Calculated properties

* hafnium triselenide (001) [P2<sub>1</sub>/m] covered by scandium trialuminide (100) [Pm-3m]: r2SCAN+rVV10 (remark: this method failed a lab check: work of separation) work of separation 1.14 J/m²
* β-Ga<sub>1.75</sub>In<sub>0.25</sub>O<sub>3</sub>/β-Ga<sub>2</sub>O<sub>3</sub> heterojunction, coherently strained to (001)-oriented β-Al<sub>0.75</sub>In<sub>0.5</sub>Ga<sub>0.75</sub>O<sub>3</sub>: a dielectric-dependent hybrid + spin-orbit coupling (remark: this method failed a lab check: barrier for holes) hole barrier from the first layer into the second -0.0464 eV
* diplatinum silicide (100) [I4/mmm]/Ba<sub>2</sub>ZnO<sub>3</sub>(001) [C2/c] interface: r2SCAN+rVV10 with HSE06 band edges (remark: this method failed a lab check: a barrier's change between two metals on one substrate) electron barrier 2.01 eV, hole barrier 2.45 eV
* strontium selenide (100) [Fm-3m] covered by gold(100) [Fm-3m], fit 2: r2SCAN+rVV10 (remark: this method failed a lab check: work of separation) work of separation 0.952 J/m²
* 2D heterostructure molybdenum diselenide/hafnium nitride bromide: r2SCAN+rVV10 with HSE06 band edges (remark: this method failed a lab check: barrier for holes) hole barrier from the lower sheet into the upper -1.38 eV
* indium monoselenide (0001) [R3m] covered by rhodium(111) [Fm-3m]: r2SCAN+rVV10 shortest distance across 2.42 Å, interface dipole 0.578 eV
* Pnma PtSi(100) on P-3m1 Pd3P2S8(0001): r2SCAN+rVV10 shortest distance across 2.12 Å, interface dipole 0.00985 eV
* F-43m BeTe(110) on Fd-3m Si(100), fit 2: r2SCAN+rVV10 shortest distance across 2.19 Å
* zirconia(11-1) [P2<sub>1</sub>/c] covered by tantalum phosphide (001) [I4<sub>1</sub>md]: r2SCAN+rVV10 shortest distance across 2.09 Å, interface dipole 0.894 eV
* germanium selenide (100) [Pnma] covered by NbIr(101) [P4/mmm]: r2SCAN+rVV10 shortest distance across 2.40 Å, interface dipole 0.263 eV
* monolayer WS2 on Mo(100): r2SCAN+rVV10 unrelaxed work of separation 1.87 J/m², spacing 2.15 Å, work function of the contact 3.91 eV, change of vacuum level on adding the sheet 0.565 eV
* Cmcm LaRh(010) on P63/mmc MoTe2(0001): r2SCAN+rVV10 with HSE06 band edges (remark: this method failed a lab check: a barrier's change between two metals on one substrate) electron barrier 0.379 eV, hole barrier 0.829 eV